First-principles data

Sc₄FeRh₅ (space group P4/mmm) was studied in r²SCAN + SOC, where its orbital moments (spins along c, Fe) equals 0.070 μB and its orbital moments (spins along a, Fe) equals 0.061 μB. Within r²SCAN + SOC, La12Co6Au (space group Im-3) is found to have an orbital moments (spins along c, La) of -0.005 μB, an orbital moments (spins along c, Au) of -0.009 μB, an orbital moments (spins along a, La) of -0.004 μB and an orbital moments (spins along a, Au) of 0.000 μB. SrCo4B4 (space group P42/n) was studied in r²SCAN + SOC, where its orbital moments (spins along a, Co) equals 0.013 μB. Within r²SCAN + SOC, FeRh5In4 (space group P4/mmm) is found to have an orbital moments (spins along c, Fe) of 0.063 μB and an orbital moments (spins along a, Fe) of 0.053 μB. Na6MnCl8 (space group Fm-3m) was studied in r²SCAN + SOC, where its orbital moments (spins along c, Mn) equals 0.005 μB and its orbital moments (spins along a, Mn) equals 0.005 μB. Within r²SCAN + SOC, TiTe (space group P6₃/mmc) is found to have an orbital moments (spins along c, Te) of 0.003 μB, an orbital moments (spins along a, Ti) of -0.016 μB and an orbital moments (spins along a, Te) of 0.002 μB. Mn4SbSe8 (space group R-3m) was studied in r²SCAN + SOC, where its orbital moments (spins along c, Sb) equals -0.014 μB and its orbital moments (spins along a, Sb) equals -0.013 μB. Ba3CoSn2O9 (space group P-3m1) was studied in r²SCAN + SOC, where its orbital moments (spins along [0.50 1 −0.63], Co) equals 0.058 μB. LaFe₈Si₅ (space group I4/mcm) was studied in r²SCAN + SOC, where its orbital moments (spins along c, La) equals -0.016 μB and its orbital moments (spins along a, La) equals -0.016 μB. NiPt4Al (space group Cmmm) was studied in r²SCAN + SOC, where its orbital moments (spins along a, Ni) equals -0.010 μB and its orbital moments (spins along c, Ni) equals -0.023 μB. Mg₂NiCr₃S₈ (space group R-3m) was studied in r²SCAN + SOC, where its orbital moments (spins along c, Cr) equals -0.015 μB and its orbital moments (spins along a, Cr) equals -0.017 μB. CdMnO₃ (space group R-3) was studied in r²SCAN + SOC, where its orbital moments (spins along c, Mn) equals -0.015 μB, its orbital moments (spins along c, O) equals 0.002 μB, its orbital moments (spins along a, Mn) equals -0.015 μB and its orbital moments (spins along a, O) equals 0.002 μB.